crystal & symmetry & system & theory & median phonon MFP for thermal transport [nm] & median group velocity of heat-carrying phonons [km s⁻¹] & thermal-conductivity-weighted median phonon lifetime [ps] \\
\hline
ordered ZnSn0.5Ge0.5N2 & I-4 & for T = 300 K & r2SCAN & 270 & 3.7 & 70 \\
BaHBr & P4/nmm & for T = 600 K & r²SCAN+rVV10 & 7.3 & 1.7 & 4.4 \\